GGA-PBEsol run on Cd3SnS3Te in R3m finished: formation enthalpy = -0.46 eV atom⁻¹